DFT results

Compound & System & Theory & Remark & Binding energy (positive if bound) relative to a free H atom and a free OH radical (charge +1 before and after) [eV] \\
\hline
regular Si-Si bond with added H and OH near the interface of SiO2 on Si0.5Ge0.5(001) strained to Si & depth in Si$_{0.5}$Ge$_{0.5}$ = 1.6 Å, relative to interface 1 & HISS & one site in one model; a lower structure may be missing; its rebonding leaves an atom further out short of a bond; its depth differs with its charge; not checked against measurements & 6.31 \\